First-principles data

| Crystal | Case | Method | Remark | Result |
|---|---|---|---|---|
| solid Al(C8H13O3)3 (C8H13O3 has SMILES CC([O-])=CC(=O)OC(C)(C)C) | molecular crystal, space group P21/c, Z = 4 in the primitive cell | r2SCAN-D4//rev-vdW-DF2 | the same calculation in rev-vdW-DF2 missed its lab check on differences between like compounds; the volume may be wrong, to judge by measurements | electronic sublimation energy (no vibrational corrections) 141.3 kJ/mol; Δ_subH at 298 K (approximated by static Δ_subE − 2RT) 136.4 kJ/mol; dispersion component (D4) of the static energy of sublimation 104.3 kJ/mol |
| complex formed by MoOF4 and Si(OH)(CH3)(OSiH3)2 before they react in the gas phase to yield Mo(OSi(CH3)(OSiH3)2)(OH)F4 | singlet; second reactant: a molecular model of a silanol beside a methyl; surface modeled: a low-k organosilicate | ωB97X-D3(BJ) | - | r_H–O (bond cleaved in the reaction) 0.96 angstrom; Mayer bond index of the H-O bond that the reaction cleaves 0.91; Mo–O distance (bond formed in the reaction) 2.35 angstrom; Mo-O MBO (bond formed on reaction) 0.24; H–O distance (bond formed in the reaction) 4.47 angstrom; H-O MBO (bond formed on reaction) 0.00 |
| the gas-phase dissociative ionization e⁻ + MoOF3 → MoF3 + O⁺ + 2 e⁻ | - | ωB97M-V//ωB97X-D3(BJ) | not checked against measurements | thermodynamic threshold energy at 0 K 19.59 eV |
| 7 at.% F-doped silica glass (SiOF) modeled as Si36F8O68 | reaction Si-O + H2 → Si-H + H-O of one molecule with one Si-O bond, single site chosen for a low-energy product: bond length 1.63 Å, Si under attack with 4 O neighbors, departing O with 2 Si neighbors and a bond angle of 123° | transition-state theory on r2SCAN+rVV10 | not checked against measurements; the glass is a bond-switching model; may be several orders of magnitude too high; no tunnelling or back reaction | log10(k/s⁻¹) at 25 °C, with the molecule already next to the bond -26.6; log10 of the reaction rate per bond in s⁻¹ at 25 °C, in equilibrium with the gas at 1 bar -32.0 |
| otherwise hydrogen-covered silicon (001)-(2×1) surface | reaction Cl* + H* → HCl(g) (recombinative desorption; both atoms leave one Ge atom) with both atoms from the first of two neighbouring top atoms that aren't dimerised (GeH-Cl and GeH-H), 2.36 nm² supercell | r2SCAN+rVV10 | - | zero-point energy correction to the activation energy -0.11 eV; zero-point correction to ΔE_rxn, to the separated products -0.06 eV |
| V_O defect in the interface region of a-SiO2 on a-InGaZnO4 | 1.5 Å from interface 2 in a-SiO2, coordinated by 2 Si | r²SCAN | one site in one model; one charge is only metastable; includes a wider rearrangement of the stack; not converged with the cell's size; the same calculation in HSE06 missed its lab check | (+2/+1) charge transition level above the VBM of amorphous InGaZnO4 3.85 eV |
| gaseous Mo(SiH3O)2Br2 | - | PW6B95-D3(BJ)//ωB97X-D3(BJ) | the singlet is spin-contaminated, so the true gap may be twice this | singlet–triplet gap (E_S − E_T) 30.1 kJ/mol |
| zinc blende Al0.67Sc0.33N co-doped with 8.33% Mg and 8.33% Ti on the cation sites | zero stress, one Al24Sc16Ti4Mg4N48 special quasirandom structure (SQS) | r2SCAN+rVV10 | not checked against measurements | energy above the wurtzite phase 121.4 meV per formula unit |
| SiO2(101) (α-cristobalite, 4.9 NH2/nm²) | band of the twist of NH2 bonded to Hf and Si (mixed with the wag of NH2 bonded to Hf and Si; the lower in wavenumber of 2 such; one mode per cell) at the reacting site after the step N-H* + HfCl4 → N-HfCl3* + HCl, 1.6 nm² surface cell | r2SCAN+rVV10 | one of several forms of this termination; the product may have lower forms | contribution of the assigned motion to the band 54 % |
| full-Heusler LiRhGa2 | (001)-oriented single crystal, current direction [110], completely diffuse boundary scattering at the surfaces | r2SCAN + a Boltzmann size-effect model | not checked against measurements; its bulk resistivity comes from a calculation that missed its lab check | 295 K resistivity of a 5 nm-thick film 25.8 μΩ·cm; 295 K resistivity of a 10 nm-thick film 21.0 μΩ·cm; 295 K resistivity of a 20 nm-thick film 18.6 μΩ·cm |
| 6R-CaGe2 | geometry optimized at the r²SCAN level | r²SCAN | - | specific Sharvin conductance, (0001) plane 0.0568 ×10¹⁵ S/m²; specific Sharvin conductance, (10-10) plane 0.0756 ×10¹⁵ S/m²; specific Sharvin conductance, (11-20) plane 0.0757 ×10¹⁵ S/m²; specific Sharvin conductance, (10-11) plane 0.0760 ×10¹⁵ S/m² |
| a-InGaZnO (In:Ga:Zn = 5:1:3) | O atom (bonded to 2 In and 2 Zn; 3.97 Å from the defect) at interstitial H (charge -1; as a hydroxyl; nearest metals Zn at 2.4 Å, In at 2.6 Å, Zn at 2.6 Å, In at 2.7 Å and Zn at 2.9 Å) | LAK on r2SCAN geometries | such values missed their lab check; a learned potential made the glass; it may ionize in a larger cell; metals trap two of the electrons, and in HSE06 such forms are almost never as stable as charge +1; includes a lasting rearrangement of the glass | C_Q(¹⁷O) 1.58 MHz |